Simulation summary

formula & space group & method & absorption of a small sphere in water (400 to 700 nm) [μm²/μm³] & absorption of a small sphere in water (700 to 1350 nm) [μm²/μm³] \\
\hline
PdAgAuBi intermetallic & F$\bar{4}$3m & r²SCAN & 13 & 4.1 \\